With PBE0-D3(BJ)//ωB97X-D3(BJ), we obtain for the gas-phase electron-impact dissociative ionization SiClBr + e⁻ → Br⁺ + SiCl + 2e⁻ (remark: not checked against measurements) a thermodynamic threshold (T = 0 K) of 15.49 eV. Calculations on the gas-phase dissociative ionization e⁻ + GeCl4(py) → GeCl4⁺ + pyridine + 2 e⁻ (py: pyridine) with ωB97M-V//ωB97X-D3(BJ) (remark: not checked against measurements) yield a thermodynamic threshold (T = 0 K) of 11.49 eV.